Computed values

PBEsol (partly with r2SCAN force constants) + T-matrix and Boltzmann transport predicts that B_C in 3C-SiC (F4̄3m) (-1 charge state, 1 × 10²⁰ defects per cm³, excluding phonon scattering by free carriers) (remark: the same calculation in r2SCAN missed its lab check on dopants that give free carriers; the defect's scattering is probably a little low; the change in the bonds probably reaches beyond the atoms calculated) has a mean phonon-defect scattering rate (2 THz) of 0.018 ns⁻¹, a mean phonon-defect scattering rate (3 THz) of 0.089 ns⁻¹, a mean phonon-defect scattering rate (4 THz) of 0.30 ns⁻¹, a mean phonon-defect scattering rate (6 THz) of 2.1 ns⁻¹, a mean phonon-defect scattering rate (8 THz) of 13 ns⁻¹ and a mean phonon-defect scattering rate (12 THz) of 17 ns⁻¹. rev-vdW-DF2//r2SCAN+rVV10 gives the etch step (*NH)(*O)2SiF + HF(g) + H2O(g) → (*NH)(*O)SiF2 + *OH + H2O(g) (HF breaking the Si-O back bond, with H2O as the proton's relay; NH in place of one of the site's O neighbours) on α-cristobalite SiO2(101) with 4.9 single silanols per nm² (1.63 nm² cell) (remark: r2SCAN+rVV10 missed its lab check on barriers) an activation barrier (from the adsorbed state) of 1.19 eV, a transition-state energy (relative to the separated reactants) of -0.01 eV and a reverse barrier (from the adsorbed products) of 0.42 eV. HSE06 on r2SCAN geometries gives GaN (space group P63mc) doped with 2.7×10²¹ cm⁻³ Ge (6.25% of the Ga sublattice) (neutral dopants in a periodic supercell, undoped r2SCAN lattice parameters, without SOC) (remark: this method missed its lab check; the Fermi level is uncertain) a Fermi level above the valence band edge of 4.774 eV and a rise of the absorption edge of 1.913 eV. PBE0-D3(BJ)/SMD//B3LYP-D4 gives the aqueous cleavage of the Ge-Ge bond of Ge(GeH3)(OH)2-GeH3 (a cluster model of germanium) by OH⁻ with N(CH3)4⁺ (3 further explicit waters, etchant at 1 mol/L, its parts already together, associative path) (remark: this method missed its lab check) a Gibbs energy of the reactant complex relative to the separated reactants (25 °C) of -0.5 kJ/mol, a Gibbs energy of the first transition state relative to the separated reactants (Ge-O forms, 25 °C) of 33.7 kJ/mol, a Gibbs energy of the first intermediate relative to the separated reactants (adduct, 25 °C) of 21.8 kJ/mol, a Gibbs energy of the second transition state relative to the separated reactants (Ge-Ge breaks, 25 °C) of 53.6 kJ/mol, a Gibbs energy of the second intermediate relative to the separated reactants (with the bond broken and a new group on the center, 25 °C) of 38.7 kJ/mol and a Gibbs energy of the third transition state relative to the separated reactants (H transfer, 25 °C) of 60.9 kJ/mol.